BaIr (#166) by r2SCAN -> length of lattice vector a 4.393 Å, average nearest-neighbour interatomic distance 2.920 Å, shortest Ir–neighbor distance in the first coordination shell 2.536 Å, d_max from Ir to its first coordination shell 2.536 Å
ruthenium ditelluride (RuTe2) (#205), at p = 2 GPa by r2SCAN -> length of lattice vector a 6.405 Å, ρ_calc 9.004 g/cm3, average nearest-neighbour interatomic distance 2.652 Å, shortest Te–neighbor distance in the first coordination shell 2.652 Å, d_max from Te to its first coordination shell 2.815 Å, relative volume variation -1.587 % [experiment: RuTe2 (C2 (pyrite type), Pa-3) at ambient pressure: a = 6.37 Å (diffraction); RuTe2 (pyrite, Pa-3) at ambient pressure: density 9.066 g/cm³]
ordered TaW0.5Mo0.5 (#123) by r2SCAN -> length of lattice vector a 3.219 Å, c lattice constant 6.446 Å, ρ_calc 15.95 g/cm3, average nearest-neighbour interatomic distance 2.787 Å, mean interatomic distance between tantalum and its 8 nearest neighbouring atoms 2.789 Å
zinc-blende magnesium selenide, biaxially strained by +0.75% in the (111) plane by r2SCAN -> length of lattice vector a 5.957 Å, ρ_calc 3.245 g/cm3, average nearest-neighbour interatomic distance 2.574 Å, shortest Mg–neighbor distance in the first coordination shell 2.574 Å, d_max from Mg to its first coordination shell 2.582 Å, strain component in the direction normal to (111) -0.570 % [experiment: unstrained MgSe (rock salt, Fm-3m): density 4.21 g/cm³]
CrMo2O6V (#146), at p = 2 GPa by r2SCAN -> length of lattice vector a 4.629 Å, c lattice constant 15.69 Å, ρ_calc 6.686 g/cm3, average nearest-neighbour interatomic distance 1.976 Å, shortest Cr–neighbor distance in the first coordination shell 1.964 Å, d_max from Cr to its first coordination shell 2.040 Å
NbV4Zr (#216) by r2SCAN -> length of lattice vector a 7.226 Å, ρ_calc 6.830 g/cm3, average nearest-neighbour interatomic distance 2.698 Å
ordered Mg0.5Zn0.5O (#59) by r2SCAN -> length of lattice vector a 3.003 Å, b 4.232 Å, c lattice constant 5.988 Å, ρ_calc 5.310 g/cm3, average nearest-neighbour interatomic distance 2.100 Å, shortest Zn–neighbor distance in the first coordination shell 2.116 Å
AgGa2InLa (#5) by r2SCAN -> length of lattice vector a 6.203 Å, b 11.48 Å, c lattice constant 4.372 Å, ρ_calc 7.484 g/cm3, average nearest-neighbour interatomic distance 2.739 Å, mean interatomic distance between silver and its 5 nearest neighbouring atoms 2.660 Å
Si2Sn (#141) by r2SCAN -> length of lattice vector a 4.100 Å, c lattice constant 17.55 Å, ρ_calc 3.937 g/cm3, average nearest-neighbour interatomic distance 2.466 Å, shortest Si–neighbor distance in the first coordination shell 2.410 Å, d_max from Si to its first coordination shell 2.576 Å
KRbS4Sb2 (#5) by HSE06 -> length of lattice vector a 8.979 Å, b 9.744 Å, c lattice constant 6.896 Å, ρ_calc 3.193 g/cm3, average nearest-neighbour interatomic distance 2.649 Å, β (conventional cell) 121.2 degrees
Ge2N4Zr (#160) by r2SCAN -> length of lattice vector a 6.028 Å, c lattice constant 15.18 Å, ρ_calc 6.099 g/cm3, average nearest-neighbour interatomic distance 1.972 Å
AgAu6 (#123) by r2SCAN -> length of lattice vector a 4.018 Å, c lattice constant 8.159 Å, ρ_calc 16.26 g/cm3, average nearest-neighbour interatomic distance 2.804 Å